Computed values

Task: estimate the GGA-PBEsol result for BeTe [F-43m].
Answer: Voigt-Reuss-Hill Poisson ratio ν_VRH 0.225, longitudinal sound velocity v_l (polycrystalline) 4.724 km/s, v_t (polycrystal) 2.816 km/s and elastic Debye temperature θ_D 330.7 K

Q: What does LDA give for a sheet of FePS4?
A: The computed VBM–CBM gap is 0.31 eV.

When LaAlO3 (perovskite, R-3c) is measured, the formation enthalpy is -1801.6 kJ/mol (298 K).
Task: estimate the GGA-PBEsol result for cubic perovskite lanthanum aluminium oxide.
Answer: E_f -3.35 eV atom⁻¹

Task: estimate the SCAN result for rhombohedral Nb3Mo3PtAl [R3, #146].
Answer: mean density of states in a window of roughly ±0.2 eV centred on E_F 1.146 states/eV per atom

Task: estimate the MACE-MPA-0 (machine-learned potential) result for tetragonal CaNi2Ge2 [I4/mmm, #139].
Answer: mean atomic volume 16.7 Å3/atom

Q: What does r2SCAN+rVV10 give for Sc2Ge2Te5 [P-3m1] (+0.5% biaxial strain in the (11-20) plane) (remark: doubtful)?
A: The electron band mass is 0.54 m0.

Task: estimate the LDA result for rhombohedral BiSbSTe2 [R3m, #160].
Answer: hole effective mass m_h* harmonically averaged over directions 0.195 m0, isotropic shear modulus μ (Hill approximation) 31.13 GPa, modulus of elasticity (Hill average) 78.81 GPa, second-order elastic constant C11 99.37 GPa and second-order elastic constant C12 30.90 GPa

Task: estimate the SCAN result for a nanosheet of Ga4Te2SeS (in-plane ε_xx = ε_yy = -1.2%) (remark: doubtful).
Answer: ionization potential (IP) 5.45 eV

Task: estimate the GGA-PBEsol result for trigonal ScBiIn2O6 [P-3m1, #164].
Answer: theoretical density 6.872 g/cm³, average nearest-neighbour interatomic distance 2.143 Å, a 3.593 Å, lattice constant c 12.53 Å and average distance from the Sc site to its 6 nearest neighbors 2.238 Å

Task: estimate the RPBE result for HfZrGeSiO8 [I-4].
Answer: E_f -2.61 eV atom⁻¹

Task: estimate the r2SCAN+rVV10 result for trigonal Sn2GeTe3S2Se [P3m1, #156].
Answer: electronic DOS g(E_F) 0.391 states/eV per atom

Q: What does BLYP give for orthorhombic MgZr2O5 [Cmcm, #63] (external pressure of 5 GPa)?
A: The hole effective mass m_h* harmonically averaged over directions is 1.273 m0.